Computed values

Ga$_7$InMg$_4$N$_{16}$Sn$_4$ (I$\bar{4}$, no. 82) | r2SCANh | E$_{form}$: -0.5 eV atom⁻¹
BeS$_4$Zn$_3$ (R3m, no. 160) | r2SCAN+rVV10 | E$_{form}$: -1.0 eV atom⁻¹
F$_6$GaTa (Fm$\bar{3}$m, no. 225) | r2SCAN | E$_{form}$: -3.0 eV atom⁻¹
Er$_5$P$_4$Se (Immm, no. 71) | r2SCAN | E$_{form}$: -2.0 eV atom⁻¹
NaPO3 (P-1) | r2SCAN | E$_{form}$: -2.4 eV atom⁻¹ [lab value: NaPO3 (phase not stated): formation enthalpy = -288.6 kcal/mol (298 K)]
Cs3MgF5 (P4/mmm) | r2SCAN | E$_{form}$: -3.2 eV atom⁻¹
Cd$_3$S$_2$Te (Fdd2, no. 43) | r2SCAN+rVV10 | E$_{form}$: -0.7 eV atom⁻¹
MgRu$_2$Sb (Fm$\bar{3}$m, no. 225) | PBEsol | E$_{form}$: -0.2 eV atom⁻¹